Simulation summary

| compound | case | theory | remark | binding energy Eb of the fluorine 1s level with respect to the vacuum level of the surface without adsorbates (calibrated to one measured line) [eV] |
|---|---|---|---|---|
| HfO2(-111) (monoclinic, clean surface) | F atom (bonded to Xe, and to Hf of the surface) of intact adsorbed XeF2, at a coverage of 0.76/nm² | PBEsol ΔSCF on r2SCAN+rVV10 geometries | its lab check passed, but had no case like this; at best metastable, as a reacted form is lower; less sure, as electrons probably drifted into a level that the hole pulls down | 690.91 |